Simulation summary

crystal	system	theory	remark	result
Ru (0001), bare	reaction Ru(tmm)(CO)3 → C7H5O3Ru* + H* (by C-H scission; Ru(tmm)(CO)3 = tricarbonyl(trimethylenemethane)ruthenium) at a full inhibitor layer of butyltrihydroxysilane (bound by Si(nBu)(OH)3 → SiC4H11O3* + ½ H2; 5.1 per nm²), less one molecule per cell,, 1.57 nm² cell	optB88-vdW//r2SCAN+rVV10	not checked against measurements; an unconfirmed saddle; the reference layer relaxed to a lower form	apparent barrier (transition state vs. separated reactants) 0.99 eV; activation barrier from the adsorbed state 1.69 eV; transition-state energy difference between the inhibited and uninhibited surfaces (inhibited − uninhibited, each at its best site) 3.71 eV
W (110), bare	reaction Hf(NMe2)4 → Hf(NMe2)3* + NMe2* (Hf(NMe2)4 = tetrakis(dimethylamido)hafnium) at a full inhibitor layer of butylsilane (bound by SiH3(nBu) → SiC4H11* + ½ H2; 4.7 per nm²), 1.48 nm² cell	r2SCAN+rVV10	not checked against measurements; from a constrained structure, not a true saddle	apparent barrier (transition state vs. separated reactants) 5.08 eV; activation barrier from the adsorbed state 5.70 eV; transition-state energy difference between the inhibited and uninhibited surfaces (inhibited − uninhibited, each at its best site) 8.66 eV
amorphous HfO2 with 6.7 OH/nm²	reaction [C6H5N]H* + Y(MeCp)3 → [C6H5N]Y(MeCp)2* + MeCpH (Y(MeCp)3 = tris(methylcyclopentadienyl)yttrium) at a full inhibitor layer of aniline (bound by aniline + OH* → C6H6N* + H2O; 4.2 per nm²), less one molecule per cell,, 1.19 nm² cell	rev-vdW-DF2//r2SCAN+rVV10	not checked against measurements; an unconfirmed saddle; one patch of a glass that a learned potential made	apparent barrier (transition state vs. separated reactants) 1.51 eV; activation barrier from the adsorbed state 2.36 eV
amorphous SiO2 with 4.1 OH/nm²	reaction O-H* + Ru(EtCp)2 → O-Ru(EtCp)* + EtCpH (Ru(EtCp)2 = bis(ethylcyclopentadienyl)ruthenium) at a full inhibitor layer of octylphosphonic acid (bound by OctPO3H2 + OH* → PC8H18O3* + H2O; 4.1 per nm²), less one molecule per cell,, 1.45 nm² cell	optB88-vdW//r2SCAN+rVV10	not checked against measurements; from a constrained structure, not a true saddle; one patch of a glass that a learned potential made; the reference layer relaxed to a lower form; the slab has a lower form	apparent barrier (transition state vs. separated reactants) 2.42 eV; activation barrier from the adsorbed state 3.43 eV
TiN(111) + 1 ML O (next-layer N sites) + 1/3 ML H (on O)	reaction O-H* + HfCl4 → O-HfCl3* + HCl at a full inhibitor layer of 3-hexyne (bound by hexyne + H* → C6H11*; 3.1 per nm²), less one molecule per cell,, 1.62 nm² cell	rev-vdW-DF2//r2SCAN+rVV10	not checked against measurements; the top may be a constrained point on the way into the layer	apparent barrier (transition state vs. separated reactants) 0.25 eV; activation barrier from the adsorbed state 0.70 eV; transition-state energy difference between the inhibited and uninhibited surfaces (inhibited − uninhibited, each at its best site) 1.13 eV
Cu (111), bare	reaction HfCp(NMe2)3 → Hf(C5H5)(NMe2)2* + NMe2* (HfCp(NMe2)3 = (cyclopentadienyl)tris(dimethylamido)hafnium) at a full inhibitor layer of isopropanol (bound by iPrOH → C3H7O* + ½ H2; 3.4 per nm²), 1.48 nm² cell	r2SCAN+rVV10	not checked against measurements; the inhibitors move aside, over an unknown barrier	apparent barrier (transition state vs. separated reactants) 1.71 eV; activation barrier from the adsorbed state 2.37 eV; transition-state energy difference between the inhibited and uninhibited surfaces (inhibited − uninhibited, each at its best site) 2.48 eV; energy of the adsorbed products relative to the separated reactants 1.34 eV
Pt (111), bare	reaction Ru(dmpd)2 → C14H21Ru* + H* (by C-H scission; Ru(dmpd)2 = bis(2,4-dimethylpentadienyl)ruthenium), 1.07 nm² cell	r2SCAN+rVV10	this method missed its lab check on barriers; a higher saddle may lie on the way; its electronic state is in doubt	apparent barrier (transition state vs. separated reactants) -1.83 eV
model native oxide of Mo: a-MoO3, 4.1 OH nm⁻²	reaction O-H* + Ru(tmm)(CO)3 → O-Ru(CO)3(tmm·H)* (Ru(tmm)(CO)3 = tricarbonyl(trimethylenemethane)ruthenium) at a full inhibitor layer of ethanol (bound by EtOH + OH* → C2H5O* + H2O; 3.4 per nm²), less one molecule per cell,, 1.46 nm² cell	r2SCAN+rVV10	not checked against measurements; a higher saddle may lie on the way; a structure isn't fully relaxed; from a constrained structure, not a true saddle; one patch of a glass that a learned potential made	apparent barrier (transition state vs. separated reactants) 0.01 eV; activation barrier from the adsorbed state 0.66 eV; transition-state energy difference between the inhibited and uninhibited surfaces (inhibited − uninhibited, each at its best site) -0.04 eV